Relaxed structures from a DFT study of the Ga vacancy at the threading edge (a-type) dislocation in GaN (P63mc)

They can include metastable forms and reference structures, such as a clean host or a free molecule. Learned potentials proposed many of the starting structures, and made any amorphous part.

The defect in the dipole's cell (Ga339N340, charge -2, net moment 1 μB), relaxed in r2SCAN:
679
Lattice="27.1075 0 -0.0001 1.6682 27.6389 -0.0003 0 0 10.3674" pbc="T T T"
Ga 16.181 0.218 -0.001
Ga 22.851 0.2 -0.001
Ga 12.797 0.407 0
Ga 26.25 0.372 0
Ga 2.563 0.573 0
Ga 4.169 3.348 0.002
Ga 18.025 8.417 0
Ga 21.131 8.385 0
Ga 24.233 8.451 0
Ga 19.595 11.166 0
Ga 22.657 11.183 0
Ga 16.562 11.291 -0.001
Ga 21.129 13.901 -0.001
Ga 19.696 16.707 0.003
Ga 22.575 16.722 0.002
Ga 16.768 17.004 0.002
Ga 25.502 17.056 0.002
Ga 13.756 17.2 0.001
Ga 1.421 17.266 0.001
Ga 10.701 17.344 0.001
Ga 4.503 17.384 0.001
Ga 7.608 17.409 0.001
Ga 15.534 19.912 0
Ga 26.773 19.951 -0.001
Ga 2.843 20.098 0.001
Ga 12.379 20.065 0.001
Ga 6.028 20.166 0.001
Ga 9.209 20.154 0.001
Ga 4.348 22.863 -0.001
Ga 7.634 22.906 0
Ga 10.913 22.853 -0.001
Ga 22.85 25.049 -0.001
Ga 16.061 25.279 0.001
Ga 26.297 25.271 0.001
Ga 2.601 25.464 0
Ga 12.674 25.471 0
Ga 5.981 25.618 -0.001
Ga 9.309 25.62 0
Ga 5.069 6.417 0.085
N 9.895 6.041 1.935
N 5.237 6.322 1.932
N 18.028 8.426 1.946
N 21.132 8.391 1.946
N 24.231 8.459 1.945
N 14.954 8.556 1.945
N 27.287 8.634 1.941
N 11.929 8.747 1.936
N 3.136 8.932 1.923
N 9.031 9.052 1.886
N 6.052 9.222 1.871
N 19.599 11.178 1.938
N 22.65 11.195 1.937
N 16.571 11.306 1.939
N 25.669 11.361 1.937
N 13.578 11.511 1.939
N 1.53 11.632 1.934
N 10.617 11.746 1.926
N 4.515 11.869 1.921
N 7.596 11.904 1.919
N 21.127 13.92 1.926
N 18.124 14.036 1.929
N 24.126 14.072 1.928
N 15.154 14.276 1.94
N 27.088 14.356 1.938
N 12.166 14.479 1.938
N 2.987 14.568 1.936
N 9.139 14.625 1.935
N 6.058 14.656 1.935
N 19.667 16.725 1.905
N 22.597 16.742 1.904
N 16.754 17.027 1.937
N 25.509 17.076 1.936
N 13.752 17.221 1.942
N 1.422 17.282 1.94
N 4.502 17.395 1.943
N 7.608 17.42 1.943
N 10.702 17.36 1.944
N 18.618 19.733 1.92
N 23.661 19.751 1.919
N 15.51 19.921 1.941
N 26.789 19.954 1.94
N 2.849 20.096 1.948
N 12.37 20.068 1.948
N 19.513 0.129 1.965
N 16.183 0.195 1.967
N 22.85 0.175 1.966
N 26.249 0.338 1.963
N 12.798 0.375 1.966
N 2.558 0.534 1.966
N 9.399 0.561 1.968
N 5.99 0.726 1.976
N 17.888 2.885 1.961
N 21.169 2.869 1.96
N 24.476 2.938 1.961
N 14.589 2.984 1.961
N 0.731 3.092 1.962
N 11.233 3.161 1.964
N 4.164 3.312 1.971
N 7.799 3.384 1.961
N 19.549 5.618 1.955
N 22.758 5.636 1.954
N 16.343 5.682 1.955
N 25.978 5.739 1.954
N 13.133 5.823 1.952
N 2.094 5.93 1.952
N 6.029 20.164 1.95
N 9.206 20.154 1.951
N 21.159 22.178 1.985
N 17.589 22.484 1.963
N 24.738 22.493 1.963
N 14.216 22.689 1.958
N 28.131 22.699 1.957
N 4.349 22.844 1.958
N 10.909 22.837 1.959
N 7.632 22.891 1.959
N 19.481 25.038 1.973
N 22.859 25.034 1.972
N 16.057 25.249 1.966
N 26.3 25.238 1.964
N 2.6 25.431 1.962
N 12.67 25.443 1.964
N 5.977 25.591 1.966
N 9.309 25.593 1.967
Ga 19.99 18.555 2.534
Ga 22.283 18.576 2.528
Ga 16.216 2.046 2.591
Ga 19.522 1.978 2.592
Ga 22.833 2.022 2.591
Ga 12.869 2.217 2.594
Ga 26.192 2.173 2.592
Ga 2.497 2.376 2.594
Ga 9.489 2.394 2.608
Ga 5.992 2.612 2.603
Ga 17.927 4.729 2.592
Ga 21.157 4.711 2.592
Ga 14.695 4.829 2.591
Ga 24.397 4.779 2.59
Ga 0.549 4.928 2.583
Ga 11.46 5.002 2.592
Ga 3.865 5.16 2.564
Ga 16.447 7.523 2.594
Ga 19.569 7.458 2.594
Ga 22.702 7.475 2.593
Ga 25.82 7.577 2.592
Ga 13.365 7.661 2.593
Ga 1.779 7.761 2.587
Ga 10.339 7.855 2.591
Ga 4.723 8.05 2.56
Ga 21.129 10.223 2.592
Ga 18.05 10.26 2.593
Ga 24.206 10.294 2.592
Ga 15.011 10.396 2.591
Ga 27.237 10.475 2.589
Ga 12.014 10.59 2.586
Ga 3.101 10.748 2.583
Ga 9.066 10.865 2.585
Ga 6.06 10.989 2.586
Ga 19.597 13.001 2.588
Ga 22.664 13.017 2.587
Ga 16.576 13.14 2.588
Ga 25.682 13.196 2.586
Ga 13.597 13.355 2.588
Ga 1.545 13.464 2.588
Ga 10.612 13.567 2.589
Ga 4.543 13.672 2.591
Ga 7.593 13.704 2.588
Ga 21.137 15.73 2.571
Ga 18.141 15.864 2.582
Ga 24.131 15.901 2.581
Ga 15.193 16.122 2.59
Ga 27.078 16.195 2.59
Ga 12.189 16.313 2.591
Ga 2.989 16.391 2.592
Ga 9.141 16.445 2.591
Ga 6.061 16.474 2.591
Ga 16.992 18.86 2.573
Ga 25.295 18.906 2.573
Ga 1.304 19.112 2.584
Ga 13.895 19.057 2.584
Ga 4.456 19.224 2.588
Ga 7.615 19.249 2.59
Ga 10.766 19.19 2.589
Ga 19.228 21.474 2.6
Ga 23.083 21.496 2.596
Ga 15.833 21.732 2.584
Ga 26.498 21.762 2.583
Ga 2.723 21.923 2.587
Ga 12.523 21.897 2.587
Ga 6.002 21.997 2.589
Ga 9.257 21.988 2.589
Ga 21.165 24.086 2.568
Ga 17.714 24.313 2.587
Ga 24.628 24.319 2.586
Ga 14.317 24.52 2.59
Ga 28.048 24.526 2.588
Ga 4.321 24.683 2.59
Ga 7.644 24.734 2.591
Ga 10.959 24.678 2.591
Ga 19.506 26.902 2.589
Ga 22.849 26.897 2.589
Ga 16.117 27.088 2.593
Ga 26.251 27.072 2.591
Ga 2.559 27.267 2.592
Ga 12.728 27.282 2.597
Ga 5.977 27.447 2.591
Ga 9.332 27.45 2.594
Ga 8.369 5.085 2.691
Ga 7.491 8.387 2.696
N 17.933 4.737 4.547
N 21.158 4.721 4.546
N 14.71 4.835 4.545
N 24.391 4.79 4.544
N 0.526 4.933 4.538
N 11.477 5.01 4.54
N 3.792 5.146 4.521
N 8.28 5.174 4.518
N 16.454 7.514 4.538
N 19.571 7.453 4.539
N 22.702 7.471 4.538
N 13.382 7.643 4.532
N 25.813 7.567 4.535
N 1.76 7.745 4.527
N 10.372 7.827 4.515
N 4.676 8.082 4.478
N 7.486 8.1 4.486
N 18.046 10.243 4.533
N 21.131 10.209 4.532
N 24.215 10.276 4.532
N 15.003 10.373 4.532
N 27.251 10.451 4.53
N 12.009 10.57 4.527
N 3.106 10.739 4.516
N 9.052 10.82 4.512
N 6.068 10.949 4.505
N 19.593 12.978 4.524
N 22.675 12.994 4.523
N 16.553 13.106 4.526
N 25.712 13.162 4.525
N 13.58 13.329 4.531
N 1.565 13.442 4.527
N 10.598 13.543 4.527
N 4.556 13.65 4.523
N 7.588 13.685 4.52
N 21.14 15.698 4.505
N 18.092 15.802 4.512
N 24.185 15.841 4.512
N 15.168 16.09 4.532
N 27.106 16.168 4.53
N 12.172 16.291 4.535
N 3.006 16.374 4.533
N 9.133 16.431 4.533
N 6.065 16.462 4.532
N 19.639 18.431 4.484
N 22.642 18.458 4.482
N 16.87 18.84 4.513
N 25.419 18.892 4.513
N 13.85 19.043 4.535
N 1.35 19.103 4.534
N 4.471 19.22 4.539
N 7.614 19.246 4.541
N 10.75 19.184 4.54
N 6.004 22.009 4.55
N 19.525 2 4.554
N 22.835 2.049 4.553
N 16.219 2.068 4.553
N 12.877 2.24 4.554
N 26.188 2.203 4.552
N 2.487 2.408 4.559
N 9.489 2.424 4.569
N 5.984 2.651 4.576
N 19.226 21.493 4.577
N 23.098 21.524 4.574
N 15.826 21.75 4.555
N 26.51 21.787 4.553
N 2.729 21.941 4.55
N 12.518 21.911 4.552
N 9.256 21.998 4.55
N 21.17 24.145 4.554
N 17.714 24.355 4.556
N 24.634 24.368 4.554
N 14.314 24.551 4.555
N 28.053 24.565 4.552
N 4.325 24.711 4.555
N 10.954 24.702 4.556
N 7.643 24.754 4.555
N 19.504 26.936 4.559
N 22.857 26.935 4.558
N 16.117 27.121 4.557
N 26.255 27.112 4.554
N 2.561 27.304 4.556
N 12.727 27.311 4.56
N 5.978 27.477 4.562
N 9.328 27.477 4.563
Ga 16.178 0.223 5.183
Ga 19.513 0.152 5.183
Ga 22.854 0.206 5.182
Ga 12.797 0.409 5.185
Ga 26.25 0.373 5.183
Ga 2.562 0.572 5.183
Ga 9.402 0.605 5.192
Ga 5.995 0.762 5.185
Ga 17.887 2.9 5.182
Ga 21.169 2.885 5.182
Ga 14.587 3.004 5.18
Ga 24.475 2.96 5.181
Ga 0.726 3.116 5.181
Ga 11.234 3.193 5.177
Ga 4.161 3.346 5.188
Ga 7.82 3.473 5.203
Ga 19.548 5.622 5.182
Ga 22.756 5.641 5.181
Ga 16.344 5.683 5.18
Ga 25.97 5.743 5.178
Ga 13.134 5.818 5.176
Ga 2.057 5.932 5.177
Ga 9.881 6.032 5.164
Ga 18.025 8.417 5.184
Ga 21.131 8.385 5.184
Ga 14.949 8.538 5.183
Ga 24.233 8.451 5.183
Ga 27.289 8.618 5.182
Ga 11.925 8.723 5.176
Ga 3.13 8.927 5.175
Ga 8.984 8.971 5.175
Ga 6.109 9.142 5.173
Ga 19.596 11.166 5.184
Ga 22.657 11.183 5.183
Ga 16.557 11.283 5.183
Ga 25.686 11.339 5.182
Ga 13.562 11.484 5.179
Ga 1.548 11.612 5.179
Ga 10.593 11.706 5.179
Ga 4.541 11.834 5.18
Ga 7.594 11.866 5.172
Ga 21.13 13.911 5.178
Ga 18.106 14.003 5.181
Ga 24.149 14.04 5.18
Ga 15.138 14.248 5.179
Ga 27.108 14.332 5.178
Ga 3.006 14.544 5.182
Ga 12.15 14.451 5.182
Ga 6.065 14.635 5.181
Ga 9.129 14.6 5.181
Ga 19.639 16.665 5.175
Ga 22.628 16.687 5.173
Ga 16.74 17.003 5.173
Ga 25.527 17.057 5.172
Ga 13.74 17.201 5.183
Ga 1.436 17.267 5.184
Ga 10.694 17.344 5.185
Ga 4.509 17.384 5.184
Ga 7.607 17.409 5.184
Ga 18.459 19.716 5.194
Ga 23.82 19.746 5.191
Ga 15.457 19.922 5.183
Ga 26.844 19.961 5.182
Ga 2.867 20.101 5.183
Ga 12.352 20.069 5.184
Ga 6.034 20.167 5.184
Ga 9.202 20.155 5.184
Ga 21.171 22.286 5.235
Ga 17.593 22.519 5.193
Ga 24.741 22.535 5.192
Ga 14.218 22.715 5.184
Ga 28.133 22.731 5.183
Ga 4.352 22.867 5.183
Ga 7.634 22.909 5.184
Ga 10.909 22.857 5.184
Ga 19.478 25.074 5.185
Ga 22.865 25.074 5.184
Ga 16.058 25.282 5.186
Ga 26.301 25.275 5.185
Ga 2.603 25.467 5.184
Ga 12.671 25.475 5.187
Ga 5.982 25.621 5.184
Ga 9.309 25.623 5.185
Ga 5 6.412 5.275
Ga 21.134 19.16 5.274
N 21.128 19.537 7.046
N 19.513 0.136 7.149
N 16.178 0.203 7.15
N 22.854 0.184 7.149
N 26.25 0.34 7.147
N 12.796 0.379 7.15
N 2.558 0.534 7.149
N 17.888 2.887 7.144
N 21.17 2.872 7.144
N 24.476 2.941 7.144
N 14.588 2.986 7.146
N 0.727 3.091 7.146
N 11.235 3.163 7.148
N 19.55 5.619 7.138
N 22.757 5.638 7.138
N 16.349 5.683 7.138
N 25.971 5.74 7.137
N 13.148 5.821 7.138
N 2.07 5.927 7.137
N 9.963 6.042 7.118
N 5.153 6.322 7.106
N 18.03 8.427 7.13
N 21.132 8.392 7.13
N 24.23 8.461 7.128
N 14.958 8.557 7.129
N 27.286 8.635 7.125
N 11.941 8.755 7.118
N 3.132 8.937 7.104
N 9.004 9.016 7.095
N 6.107 9.154 7.082
N 19.599 11.18 7.121
N 22.65 11.197 7.12
N 16.569 11.304 7.124
N 25.671 11.36 7.122
N 13.576 11.511 7.123
N 1.534 11.631 7.118
N 10.602 11.731 7.115
N 4.536 11.844 7.109
N 7.597 11.892 7.101
N 21.127 13.927 7.105
N 18.12 14.03 7.114
N 24.13 14.067 7.113
N 15.149 14.27 7.123
N 27.093 14.35 7.12
N 12.159 14.472 7.123
N 2.996 14.558 7.12
N 6.061 14.65 7.119
N 9.135 14.62 7.119
N 19.658 16.714 7.097
N 22.603 16.737 7.095
N 16.736 17.021 7.117
N 25.526 17.072 7.115
N 13.739 17.219 7.127
N 1.434 17.279 7.125
N 4.507 17.393 7.127
N 7.608 17.418 7.128
N 10.696 17.358 7.128
N 18.416 19.757 7.123
N 23.857 19.784 7.121
N 15.435 19.932 7.128
N 26.862 19.964 7.126
N 2.875 20.1 7.132
N 12.342 20.073 7.133
N 6.035 20.166 7.134
N 9.199 20.156 7.135
N 17.585 22.5 7.148
N 24.749 22.513 7.147
N 14.209 22.698 7.143
N 28.139 22.706 7.141
N 4.353 22.848 7.142
N 10.906 22.843 7.144
N 7.633 22.895 7.143
N 26.305 25.245 7.148
N 16.053 25.255 7.15
N 2.602 25.434 7.146
N 12.665 25.455 7.149
N 5.979 25.596 7.15
N 9.39 0.594 7.159
N 5.99 0.737 7.161
N 4.154 3.312 7.156
N 7.781 3.458 7.165
N 21.171 22.307 7.184
N 19.475 25.063 7.156
N 22.869 25.062 7.156
N 9.31 25.602 7.151
Ga 19.74 18.526 7.744
Ga 22.534 18.553 7.744
Ga 19.522 1.983 7.776
Ga 22.834 2.028 7.776
Ga 16.214 2.051 7.776
Ga 12.864 2.221 7.777
Ga 26.191 2.174 7.776
Ga 2.494 2.373 7.778
Ga 9.458 2.46 7.787
Ga 6.001 2.634 7.782
Ga 17.929 4.731 7.776
Ga 21.157 4.713 7.776
Ga 14.7 4.83 7.775
Ga 24.394 4.781 7.775
Ga 0.537 4.926 7.771
Ga 11.459 5.002 7.779
Ga 3.829 5.151 7.763
Ga 8.195 5.338 7.839
Ga 16.45 7.523 7.778
Ga 19.569 7.459 7.778
Ga 22.702 7.476 7.777
Ga 25.818 7.578 7.776
Ga 13.369 7.659 7.775
Ga 1.777 7.761 7.77
Ga 10.354 7.851 7.764
Ga 7.499 8.044 7.83
Ga 4.715 8.057 7.751
Ga 21.129 10.224 7.776
Ga 18.05 10.261 7.777
Ga 24.206 10.295 7.776
Ga 15.009 10.396 7.775
Ga 27.24 10.474 7.773
Ga 12.011 10.591 7.77
Ga 3.104 10.748 7.769
Ga 9.043 10.816 7.766
Ga 6.087 10.93 7.761
Ga 19.6 13.002 7.772
Ga 22.662 13.018 7.772
Ga 16.571 13.136 7.775
Ga 25.686 13.193 7.773
Ga 13.592 13.352 7.772
Ga 1.55 13.46 7.773
Ga 10.604 13.554 7.771
Ga 4.553 13.653 7.772
Ga 7.592 13.69 7.771
Ga 21.137 15.73 7.768
Ga 18.121 15.85 7.768
Ga 24.148 15.888 7.765
Ga 15.18 16.114 7.771
Ga 27.09 16.188 7.771
Ga 12.179 16.306 7.774
Ga 2.998 16.383 7.775
Ga 9.138 16.44 7.775
Ga 6.063 16.468 7.775
Ga 16.877 18.855 7.788
Ga 25.406 18.904 7.786
Ga 1.346 19.11 7.777
Ga 13.852 19.056 7.777
Ga 4.469 19.222 7.776
Ga 7.615 19.247 7.775
Ga 10.751 19.189 7.776
Ga 19.254 21.452 7.755
Ga 23.072 21.487 7.758
Ga 15.831 21.736 7.763
Ga 26.503 21.767 7.764
Ga 2.727 21.926 7.77
Ga 12.519 21.901 7.77
Ga 6.004 21.999 7.773
Ga 9.256 21.99 7.773
Ga 21.168 24.148 7.799
Ga 17.715 24.321 7.775
Ga 24.629 24.331 7.775
Ga 14.313 24.528 7.775
Ga 28.05 24.53 7.774
Ga 4.323 24.686 7.774
Ga 7.645 24.738 7.775
Ga 10.957 24.684 7.775
Ga 19.5 26.917 7.777
Ga 22.855 26.913 7.777
Ga 16.114 27.093 7.777
Ga 26.253 27.077 7.776
Ga 2.56 27.268 7.776
Ga 12.718 27.3 7.779
Ga 5.979 27.453 7.775
Ga 9.333 27.462 7.777
N 19.525 1.998 9.738
N 22.835 2.046 9.738
N 16.22 2.065 9.739
N 12.877 2.239 9.739
N 26.189 2.203 9.736
N 2.491 2.41 9.743
N 9.493 2.42 9.748
N 17.933 4.736 9.731
N 21.158 4.721 9.731
N 14.71 4.835 9.731
N 24.393 4.79 9.729
N 0.533 4.936 9.726
N 11.474 5.01 9.734
N 3.814 5.156 9.722
N 8.266 5.169 9.709
N 16.454 7.514 9.722
N 19.571 7.453 9.723
N 22.702 7.471 9.722
N 13.382 7.646 9.717
N 25.812 7.567 9.718
N 1.758 7.747 9.71
N 10.37 7.823 9.7
N 4.669 8.082 9.668
N 7.468 8.088 9.702
N 18.046 10.243 9.717
N 21.131 10.209 9.716
N 24.215 10.276 9.715
N 15.007 10.379 9.716
N 27.246 10.456 9.714
N 12.011 10.57 9.713
N 3.103 10.74 9.703
N 9.05 10.825 9.696
N 6.065 10.967 9.68
N 19.593 12.975 9.706
N 22.675 12.992 9.706
N 16.567 13.121 9.713
N 25.699 13.176 9.711
N 13.586 13.333 9.716
N 1.559 13.446 9.712
N 10.601 13.546 9.711
N 4.552 13.657 9.705
N 7.589 13.69 9.705
N 21.141 15.674 9.685
N 18.136 15.84 9.695
N 24.145 15.875 9.693
N 15.191 16.097 9.716
N 27.086 16.174 9.714
N 12.183 16.294 9.719
N 2.996 16.378 9.716
N 9.137 16.434 9.717
N 6.062 16.465 9.717
N 19.96 18.501 9.686
N 22.334 18.515 9.685
N 17 18.839 9.73
N 25.297 18.888 9.728
N 13.897 19.044 9.729
N 1.306 19.104 9.727
N 4.457 19.221 9.727
N 7.615 19.247 9.727
N 10.766 19.185 9.728
N 19.215 21.521 9.727
N 23.104 21.542 9.729
N 15.835 21.744 9.733
N 26.5 21.781 9.733
N 2.724 21.938 9.734
N 12.524 21.907 9.735
N 6.002 22.008 9.734
N 9.257 21.996 9.734
N 17.713 24.355 9.743
N 24.633 24.366 9.742
N 14.317 24.546 9.74
N 28.05 24.56 9.738
N 4.323 24.709 9.739
N 10.956 24.699 9.741
N 7.643 24.751 9.739
N 19.506 26.928 9.746
N 22.855 26.925 9.746
N 16.117 27.12 9.741
N 26.255 27.111 9.739
N 2.561 27.303 9.74
N 12.729 27.307 9.743
N 5.978 27.475 9.746
N 9.329 27.474 9.747
N 5.988 2.646 9.759
N 21.169 24.105 9.772
N 21.144 19.174 10.18
Ga 7.831 3.464 10.346
Ga 9.855 6.025 10.321
Ga 8.968 8.972 10.317
Ga 6.109 9.163 10.315
Ga 19.513 0.146 10.366
Ga 9.404 0.6 10.364
Ga 5.996 0.76 10.366
Ga 17.887 2.898 10.365
Ga 21.169 2.883 10.366
Ga 14.587 3.002 10.362
Ga 24.475 2.958 10.365
Ga 0.729 3.117 10.365
Ga 11.232 3.192 10.355
Ga 19.548 5.621 10.366
Ga 22.757 5.641 10.365
Ga 16.344 5.683 10.364
Ga 25.974 5.744 10.363
Ga 13.132 5.819 10.354
Ga 2.072 5.938 10.361
Ga 14.949 8.541 10.365
Ga 27.287 8.62 10.365
Ga 11.92 8.72 10.358
Ga 3.128 8.926 10.362
Ga 25.681 11.348 10.365
Ga 13.564 11.485 10.363
Ga 1.544 11.614 10.363
Ga 10.593 11.708 10.354
Ga 4.537 11.841 10.356
Ga 7.594 11.87 10.351
Ga 18.123 14.026 10.364
Ga 24.133 14.062 10.363
Ga 15.145 14.253 10.365
Ga 27.101 14.336 10.364
Ga 3.001 14.548 10.365
Ga 12.154 14.452 10.365
Ga 6.063 14.637 10.363
Ga 9.131 14.602 10.363
Ga 18.662 19.734 10.358
Ga 23.63 19.755 10.357
Ga 21.157 22.1 10.357
Ga 17.601 22.508 10.356
Ga 24.728 22.521 10.358
Ga 14.226 22.705 10.364
Ga 28.124 22.721 10.364
Ga 19.491 25.051 10.366
